Simulation summary

crystal & symmetry & case & method & remark & result \\
\hline
RuO4 adsorbed on Ru(0001) bearing a monolayer H overlayer in fcc hollows & - & coverage 0.99 per nm², reacted: RuO4H (with H from the surface, on Ru) & vdW-DF2 & not checked against measurements; other products may be lower & reactive adsorption energy from the gas (negative if exothermic) -1.91 eV \\
HfZrO4 & Pc & interstitial O, an ordered alloy, in its lowest form at each charge & DD-r²SCAN & not checked against measurements & P_min (q = -2, EF at VBM), lowest principal value of the elastic dipole tensor Pij (P > 0 for expansion) 1.2 eV; middle eigenvalue of the elastic dipole tensor, charge state -2, EF at the valence band maximum (positive for lattice expansion) 7.8 eV; most positive principal value of the elastic dipole tensor for charge state -2, Fermi level pinned at the VBM (positive for an expansive defect) 20.0 eV \\
BuSH adsorbed on bare TiN(100) & - & not dissociated, surface concentration 0.86E14 cm-2 & vdW-DF2 & the same calculation in r2SCAN+rVV10 missed its lab check & energy of adsorption, negative when adsorption is favorable -0.79 eV \\
Mo_S defect in freestanding single-layer 2H-MoS2 at +2% biaxial strain & - & - & HSE06 & such values missed their lab check & (+/0) donor level above the valence band 0.30 eV; donor ionization energy (+/0) 1.45 eV; (+1/0) charge transition level relative to the vacuum level -5.98 eV; acceptor ionization energy (0/-) 1.32 eV; (0/-) acceptor level below the conduction band 0.43 eV; (0/-1) charge transition level relative to the vacuum level -4.96 eV \\